Simulation summary

crystal, space group, functional, bulk elastic modulus [GPa]
Al5 Ni4 Pt1, P4/m, SevenNet-l3i5 (machine-learned potential), 161
Cd1 O3 Si1, R-3, WC, 185
Se2 Si1, P-3m1, r²SCAN+D3(BJ), 43
Cu1 Ir3 Si4 Ti2, P-4m2, r2SCAN, 187